Calculated properties

| crystal | system | theory | remark | result |
|---|---|---|---|---|
| an isolated pair of neutral Cu and Bi atoms | lowest electronic state found, positive if the Bi end is positive | scalar-relativistic r2SCAN | - | dipole moment (0.8 Å apart) -0.37 D; dipole moment (0.9 Å apart) 0.37 D; dipole moment (1 Å apart) -1.05 D; dipole moment (1.1 Å apart) 0.29 D; dipole moment (1.2 Å apart) 0.39 D; dipole moment (1.3 Å apart) 0.18 D |
| gaseous NH2Br | name: bromoamine | ωB97M-V without VV10//ωB97X-D3(BJ) | - | dipole moment 1.73 D; mean static electronic polarizability 5.05 Å³ |
| gaseous CHF2OCH3 | name: difluoromethyl methyl ether | ωB97M-V without VV10//ωB97X-D3(BJ) | - | dipole moment 1.19 D; mean static electronic polarizability 5.05 Å³ |
| gaseous GeMe3(O2CH) | - | PBE0-D3(BJ) | - | dipole moment 2.56 D; HOMO energy -7.89 eV; calculated HOMO-LUMO gap 7.56 eV; zero-point energy 352.2 kJ/mol; standard entropy at 298 K 426 J/(mol K); harmonic wavenumber of the strongest infrared band 1777 cm-1 |
| two-atom system of uncharged Al and Ir in free space | lowest electronic state found, positive if the Ir end is positive | scalar-relativistic r2SCAN | - | dipole moment (0.6 Å apart) 1.24 D; dipole moment (0.7 Å apart) 0.75 D; dipole moment (0.8 Å apart) 0.93 D; dipole moment (0.9 Å apart) 1.60 D; dipole moment (1 Å apart) 2.58 D; dipole moment (1.1 Å apart) 4.49 D |
| gaseous Ge(nacnac)2 | nacnac: N,N'-dimethyl-2,4-pentanediiminato | PBE0-D3(BJ) | a ground state's spin is unsure | dipole moment 0.00 D; HOMO energy -3.11 eV; calculated HOMO-LUMO gap 2.77 eV; zero-point energy 1011.3 kJ/mol; standard entropy at 298 K 661 J/(mol K); harmonic wavenumber of the strongest infrared band 3000 cm-1 |
| gaseous AlH2F | - | ωB97X-D3(BJ) | - | dipole moment 1.37 D |
| gaseous [InMe2(NMe2)]2 | - | PBE0-D3(BJ) | - | dipole moment 0.42 D; HOMO energy -6.37 eV; calculated HOMO-LUMO gap 5.91 eV; zero-point energy 806.0 kJ/mol; standard entropy at 298 K 645 J/(mol K); harmonic wavenumber of the strongest infrared band 2981 cm-1 |
| two-atom system of uncharged K and Rb in free space | lowest electronic state found, positive if the Rb end is positive | scalar-relativistic r2SCAN | - | dipole moment (2 Å apart) 0.58 D; dipole moment (2.2 Å apart) 0.64 D; dipole moment (2.4 Å apart) 0.64 D; dipole moment (2.6 Å apart) 0.63 D; dipole moment (2.8 Å apart) 0.61 D; dipole moment (3 Å apart) 0.61 D |
| gaseous SiHCl2CH2CH3 | - | ωB97X-D3(BJ) | - | dipole moment 2.12 D |
| gaseous NH2SiH2NHSiH2OH | - | ωB97X-D3(BJ) | - | dipole moment 3.02 D |
| gaseous GeH2(OH) | name: dihydrido(hydroxo)germanium | ωB97M-V without VV10//ωB97X-D3(BJ) | - | dipole moment 1.44 D |